DFT results

According to PBEsol, As1 S2 Y3(10-10) in P-3m1 (10.2 Å thick film) has a surface energy of 1.35 J/m².
At the MS-PBEl level, ordered K0.2Na0.8I(100) in I4/mmm (9.3 Å thick film) (remark: doubtful: it includes the strain energy of another functional's geometry) shows a surface energy of 0.12 J/m².
At the r2SCAN+D3(BJ)-ATM level, the (11-20) surface of BeZn3S2Se2 in R3m (7.6 Å film) shows a surface energy of 0.58 J/m².
At the HSE06 level, beta-PbO2(110) (7.1 Å thick film) (remark: doubtful: it includes the strain energy of another functional's geometry) shows a surface energy of 0.68 J/m².
At the PBEsol level, F6 Ni1 Rh1(10-10) in R-3 (5.7 Å thick film) shows a surface energy of 0.53 J/m².
According to BLYP, Cu2 Ir3(10-11) in R-3m (4.6 Å thick film) (remark: doubtful: it includes the strain energy of another functional's geometry) has a surface energy of 2.00 J/m².
At the HISS+SOC level, Al2 Cu1 Pt1 Ru2(100) in Cmmm (8.3 Å thick film) (remark: doubtful: it includes the strain energy of another functional's geometry) shows a surface energy of 2.40 J/m².
At the r2SCAN level, ordered WGe0.5Si1.5(010) in Immm (7.9 Å thick film) shows a surface energy of 2.23 J/m².